At the PBEsol level, Ta2NbN3 (P-6) (+0.5% biaxial strain in the (10-10) plane) (remark: doubtful) shows an electronic DOS in a window of about ±0.2 eV centered on the Fermi energy of 0.107 states/eV per atom.
At the r2SCAN+rVV10 level, zinc silicon nitride (ZnSiN₂) (P6̄m2) (under an applied pressure of 3 GPa) shows an electronic DOS in a window of about ±0.2 eV centered on the Fermi energy of 0.361 states/eV per atom and an average Fermi velocity of 3.804 10⁵ m/s.
According to PBEsol, ZrTaC2 (R-3m) (+4.5% shear strain between [1-100] and [0001]) has an electronic DOS in a window of about ±0.2 eV centered on the Fermi energy of 0.272 states/eV per atom and an average Fermi velocity of 7.391 10⁵ m/s.
At the PBE level, Sr₂RuSnO₆ (I4/m) (remark: not the ground state) shows an electronic DOS in a window of about ±0.2 eV centered on the Fermi energy of 0.423 states/eV per atom and a spin polarization P close to the Fermi level of -99.67 %.
According to PBEsol, WReS₃Te (P3m1) has an electronic DOS in a window of about ±0.2 eV centered on the Fermi energy of 0.492 states/eV per atom, a spin polarization P close to the Fermi level of 1.25 % and a largest on-site spin moment of 0.101 Bohr magnetons.
At the r²SCAN level, MnVS₄ (Cmmm) (remark: doubtful) shows an electronic DOS in a window of about ±0.2 eV centered on the Fermi energy of 0.448 states/eV per atom, a spin polarization P close to the Fermi level of -45.93 % and a largest on-site spin moment of 2.382 Bohr magnetons.
According to r²SCAN, Sn₇C (P4̄3m) (ε_biax = -4.5% in the (001) plane, all other strains zero) has an electronic DOS in a window of about ±0.2 eV centered on the Fermi energy of 0.223 states/eV per atom, a strain-induced change in total energy of 48.98 meV atom⁻¹ and an average of the two in-plane principal stresses (tension taken as positive) of -6.495 GPa.
At the PBE level, cubic Laves phase HfZn₂ shows an electronic DOS in a window of about ±0.2 eV centered on the Fermi energy of 1.178 states/eV per atom.
At the PW91 level, TiTaCoAl (Pmmm) ([001]–[100] shear strain: +3.38%) shows an electronic DOS in a window of about ±0.2 eV centered on the Fermi energy of 1.038 states/eV per atom, an average Fermi velocity of 3.377 10⁵ m/s, a strain-induced change in total energy of 2.956 meV atom⁻¹ and a shear stress component of 1.841 GPa.
At the rev-vdW-DF2 level, Na₂PdAgF₆ (Fm3̄m) shows an electronic DOS in a window of about ±0.2 eV centered on the Fermi energy of 0.365 states/eV per atom.
At the PBE level, Li₂PbIn (P4/mmm) (remark: doubtful: the k-mesh, or the interpolation on it, may be too coarse) shows an electronic DOS in a window of about ±0.2 eV centered on the Fermi energy of 0.318 states/eV per atom and an average Fermi velocity of 9.094 10⁵ m/s.
At the LDA level, AgCu₅Sn₂ (Pmm2) shows an electronic DOS in a window of about ±0.2 eV centered on the Fermi energy of 0.249 states/eV per atom.